DFT results

compound  case  method  remark  energy relative to AbC AccA stacking [meV per unit cell]  interlayer spacing between the facing atomic planes [Å]  electrostatic potential step (vacuum above minus below) [mV]
a bilayer of GaSe-type GaInS2 (S-Ga-In-S from the bottom) on SnSe2 midway between AbC AccA and AbC BaaB stacking  sites lettered from the bottom, anions in capitals, strained to a common lattice  LDA  not checked against measurements  16.14  3.081  -297.8